Simulation summary

* BaRuIrGe2 (I-4m2), (100) surface, 4.3 Å film: GGA-PBEsol (remark: doubtful) average DOS within approximately ±0.2 eV of the Fermi level 1.062 states/eV per atom